Computed values

[LDA] TaNbW₂Te₈ (P6̄m2, No. 187): V/N = 24.6 Å³ per atom